First-principles data

Sc2AlSn2 (space group Immm, #71) / r²SCAN / E_f -0.46 eV per atom
(H3O)4(SO4)2·9H2O (space group Cm) / r2SCAN+rVV10 / E_f -1.13 eV per atom
CdTlSb (space group Pnma, #62) / r2SCAN+rVV10 / E_f -0.11 eV per atom
Cu3Te2S2 (space group C2/m, #12) / r²SCAN / E_f -0.13 eV per atom